Task: estimate the r2SCAN result for C4 Ti2 W1 Zr1 [C2/m, #12].
Answer: theoretical band gap 0.0 eV